Calculated properties

DFT (PBEsol) gives Th diffusion along the Si-terminated 3C-SiC(111)/Ir(111) coincidence interface (4:3 coincidence cell, rotation angle 30°, SiC strained by 1.9% and 1.9%) (remark: the same calculation in r2SCAN missed its lab check; an idealized interface) a substitutional Th energy relative to the most stable Th site there of 0.00 eV and a relative stability of the Th_Ir–V_Ir pair (energy above the most stable Th state there) of 0.68 eV.